Crystal  Symmetry  Case  Method  Remark  Result
PbCdSn2Te4  P2/m  -2.4% uniaxial strain along [001], other dimensions held  BEEF-vdW  without LO-TO splitting  highest Γ-point phonon frequency 113 1/cm
tetragonal NbWRu6Si4  I4/mmm, tetragonal  +1% [001] uniaxial strain  DFT-PBEsol  -  density of states within about 0.4 eV of the Fermi energy 0.524 states/eV per atom; strain energy 1.397 meV per atom; tension-positive uniaxial stress 2.955 GPa